{"compound": "Mo(110), with half a layer of O in threefold hollows (2×1)", "system": "surface Mo atom (bonded to O and 10 Mo, and to Cl of the adsorbate; 1.1 Å below the adsorbate-free surface's top heavy atom; one of 5 alike) beside reacted MoCl5 (split into Cl4Mo (on Mo and O) and Cl (on Mo)), coverage 0.89 per nm²", "method": "PBEsol ΔSCF on r2SCAN+rVV10 geometries", "remark": "its lab check passed, but had no case like this; other products may be lower", "Mo 3d5/2 core-electron binding energy (CEBE) from EF on a scale anchored to one measured line [eV]": 228.06, "Mo 3d5/2 binding energy shift relative to the substrate peak [eV]": 0.17}